First-principles data

NaZnCO3F (P-6m2, no. 187) was studied in DFT (r2SCAN), where its atomic volume equals 11.2 A^3/atom.
Cs2AuTiF6 (Fm-3m, no. 225) (at 3 GPa) was studied in DFT (LDA), where its electronic density of states at the Fermi level N(EF) equals 0.566 states/eV per atom.
Ba3HfTi2O9 (Pmm2, no. 25) (ε_biax = +1.6% in the (001) plane) was studied in DFT (r2SCAN), where its cell parameter a equals 4.126 Å, its unit-cell parameter b equals 12.27 Å, its length of lattice vector c equals 4.080 Å, its theoretical density equals 6.676 g/cc, its mean nearest-neighbour distance equals 2.136 Å and its d_min(Hf–first shell) equals 2.032 Å.
Within DFT-PBE, iron monoaluminide (Pm-3m, no. 221) (ε_biax = +2% in the (110) plane) is found to have a magnetic moment per atom of 0.36 μ_B/atom.
Within DFT-PBEsol, ordered InP0.5Sb0.5 (R3m, no. 160) is found to have a formation energy of -0.08 eV/atom.
Nb3V3Sn2 (R32, no. 155) was studied in WC, where its atomic volume equals 16.8 A^3/atom.
Within rVV10, SnHgSeTe (Pm, no. 6) (under biaxial strain of +1.6% in the (100) plane, other dimensions fixed) is found to have a mean nearest-neighbour distance of 2.946 Å, a d_min(Te–first shell) of 3.017 Å and a maximum first-shell bond length around tellurium of 3.449 Å.
Within DFT-PBE, a two-dimensional crystal of ordered GeS0.5Se0.5 (biaxial strain ε∥ = -1%) (remark: without LO-TO splitting) is found to have a highest-frequency Γ mode without LO–TO splitting of 307 cm⁻¹.
MgCdZn2Te4 (P-4m2, no. 115) was studied in SCAN, where its average electron effective mass equals 0.12 m_e.
Within PBE+D3, Ge3N2O3 (Cmc21, no. 36) is found to have an average electron effective mass of 0.20 m_e.
lanthanum cobaltite (Imma, no. 74) was studied in DFT-PBEsol, where its maximum first-shell bond length around cobalt equals 1.923 Å.
Within DFT-PBE, Zn3STe2 (C222, no. 21) (ε_biax = -1.2% in the (001) plane) is found to have an atomic volume of 26.5 A^3/atom.